At the PET-OMat-S (machine-learned potential) level, a neutral B interstitial in Ti3NbRu4 (P4/mmm) (32-atom cell, from the pure elements) shows a formation energy E_f of 0.62 eV.
At the OFR2 level, a neutral silver-on-barium antisite defect in AgAuBa₂Sb₂ (P6̄m2, no. 187) (24 atoms per supercell, pure elements as reference) (remark: doubtful: it includes the strain energy of another functional's geometry) shows a formation energy E_f of 3.99 eV.
At the SOGGA level, AlC₂Ge₁₃ (P1, no. 1) (distant dopant pair) shows a density of states within about 0.4 eV of the Fermi energy of 0.161 states/eV per atom.
At the r2SCAN meta-GGA level, B₃HfN₂Zr₅ (Cm, no. 8) shows a formation enthalpy of -1.10 eV atom⁻¹.